- amorphous InGaZnO4 with a low mass density of 4.75 g cm⁻³, O atom (bonded to 1 In, 1 Ga and 1 Zn; 3.96 Å from the defect) at interstitial H (charge +1; as a hydroxyl; nearest metals Zn at 2.5 Å, In at 2.6 Å, Zn at 2.6 Å, In at 2.8 Å and In at 3.0 Å): DFT-r2SCAN (remark: not checked against measurements; a learned potential made the glass; without the cell's charged background, about 0.2 eV higher per unit of positive charge; with the core hole its sign may differ) initial-state O 1s binding-energy shift (relative to its element's mean in the defect-free film) 0.07 eV, initial-state O 1s binding-energy shift (relative to the same atom without the defect) 0.10 eV
- a-In2O3, O atom (bonded to 3 In; 3.61 Å from the defect) at interstitial H (charge -1; as a hydroxyl; nearest metals In at 2.7 Å, In at 2.8 Å, In at 2.9 Å, In at 3.0 Å and In at 3.1 Å): DFT-r2SCAN (remark: not checked against measurements; a learned potential made the glass; it may ionize in a larger cell; metals trap two of the electrons, and in HSE06 such forms are almost never as stable as charge +1; without the cell's charged background, about 0.2 eV higher per unit of positive charge; with the core hole its sign may differ) initial-state O 1s binding-energy shift (relative to its element's mean in the defect-free film) -0.29 eV, initial-state O 1s binding-energy shift (relative to the same atom without the defect) -0.01 eV
- amorphous indium-gallium oxide (2:1 In:Ga), O atom (bonded to 3 In; 2.70 Å from the defect) at interstitial H (charge -1; as H on metal; nearest metals In at 1.9 Å, In at 1.9 Å, In at 2.8 Å, In at 3.0 Å and In at 3.3 Å): DFT-r2SCAN (remark: not checked against measurements; a learned potential made the glass; usually not the lowest form at this charge; includes a lasting rearrangement of the glass; without the cell's charged background, about 0.2 eV higher per unit of positive charge; with the core hole its sign may differ) initial-state O 1s binding-energy shift (relative to its element's mean in the defect-free film) -0.06 eV, initial-state O 1s binding-energy shift (relative to the same atom without the defect) -0.18 eV
- amorphous indium-gallium oxide (1:2 In:Ga), O atom (bonded to 1 In and 2 Ga; 3.01 Å from the defect) at interstitial H (charge -1; as H on metal; nearest metals Ga at 1.5 Å, Ga at 2.1 Å, In at 2.8 Å, Ga at 2.8 Å and In at 2.9 Å): DFT-r2SCAN (remark: not checked against measurements; a learned potential made the glass; usually not the lowest form at this charge; without the cell's charged background, about 0.2 eV higher per unit of positive charge; with the core hole its sign may differ) initial-state O 1s binding-energy shift (relative to its element's mean in the defect-free film) -0.09 eV, initial-state O 1s binding-energy shift (relative to the same atom without the defect) -0.24 eV
- a-In–Ga–Zn–O with cation ratio In:Ga:Zn = 1:2:1, O atom (bonded to 2 In, 1 Ga and 1 Zn; 2.82 Å from the defect) at an O vacancy holding one H (charge +1; as H on metal; the missing O was bonded to 1 In, 2 Ga and 1 Zn; nearest metals Ga at 1.8 Å, In at 2.0 Å, Ga at 2.5 Å, Zn at 2.6 Å and Ga at 3.7 Å): DFT-r2SCAN (remark: not checked against measurements; a learned potential made the glass; without the cell's charged background, about 0.2 eV higher per unit of positive charge; with the core hole its sign may differ) initial-state O 1s binding-energy shift (relative to its element's mean in the defect-free film) 0.48 eV, initial-state O 1s binding-energy shift (relative to the same atom without the defect) 0.25 eV
- amorphous indium-gallium oxide (1:1 In:Ga), O atom (bonded to 2 In and 1 Ga; 3.38 Å from the defect) at an O vacancy holding one H (charge -1; as H on metal; the missing O was bonded to 2 In and 1 Ga; nearest metals In at 1.8 Å, In at 2.1 Å, Ga at 2.1 Å, In at 3.7 Å and Ga at 3.7 Å): DFT-r2SCAN (remark: not checked against measurements; a learned potential made the glass; metals trap two of the electrons, and in HSE06 such forms are almost never as stable as charge +1; without the cell's charged background, about 0.2 eV higher per unit of positive charge; with the core hole its sign may differ) initial-state O 1s binding-energy shift (relative to its element's mean in the defect-free film) 0.17 eV, initial-state O 1s binding-energy shift (relative to the same atom without the defect) 0.06 eV
- amorphous Ga2O3, O atom (bonded to 3 Ga; 3.90 Å from the defect) at interstitial H (charge -1; as H on metal; nearest metals Ga at 1.5 Å, Ga at 1.9 Å, Ga at 2.9 Å, Ga at 3.2 Å and Ga at 3.3 Å): DFT-r2SCAN (remark: not checked against measurements; a learned potential made the glass; usually not the lowest form at this charge; without the cell's charged background, about 0.2 eV higher per unit of positive charge; with the core hole its sign may differ) initial-state O 1s binding-energy shift (relative to its element's mean in the defect-free film) -0.45 eV, initial-state O 1s binding-energy shift (relative to the same atom without the defect) -0.19 eV
- a-In–Ga–Zn–O with cation ratio In:Ga:Zn = 5:1:3, O atom (bonded to 2 In, 1 Ga and 1 Zn; 3.53 Å from the defect) at an O vacancy (charge +2; the missing O was bonded to 4 In; nearest metals In at 2.1 Å, In at 2.4 Å, In at 2.5 Å, In at 2.6 Å and Zn at 3.7 Å): DFT-r2SCAN (remark: not checked against measurements; a learned potential made the glass; without the cell's charged background, about 0.2 eV higher per unit of positive charge; with the core hole its sign may differ) initial-state O 1s binding-energy shift (relative to its element's mean in the defect-free film) 0.23 eV, initial-state O 1s binding-energy shift (relative to the same atom without the defect) 0.25 eV